Task: estimate the transition-state theory on PBEsol with r²SCAN+rVV10's prefactor result for a single Cu adatom on Cu(110) under 1.5% biaxial tensile strain (remark: not checked against measurements).
Answer: rate constant k<sub>hop</sub>(25 °C) per path, easiest direction 1.6e+07 s⁻¹, rate constant k<sub>hop</sub>(100 °C) per path, easiest direction 1.8e+08 s⁻¹, rate constant k<sub>hop</sub>(250 °C) per path, easiest direction 2.7e+09 s⁻¹ and rate constant k<sub>hop</sub>(400 °C) per path, easiest direction 1.2e+10 s⁻¹

Q: What does transition-state theory on RPBE with PBEsol's prefactor give for an isolated Mo adatom on Ru(0001) whose top layer contains Cr at a fraction of 1/4 (remark: not checked against measurements; the added element's arrangement is assumed)?
A: The rate constant k<sub>hop</sub>(25 °C) per path, easiest direction is 0.12 s⁻¹, the rate constant k<sub>hop</sub>(100 °C) per path, easiest direction is 59 s⁻¹, the rate constant k<sub>hop</sub>(250 °C) per path, easiest direction is 71000 s⁻¹ and the rate constant k<sub>hop</sub>(400 °C) per path, easiest direction is 3.6e+06 s⁻¹.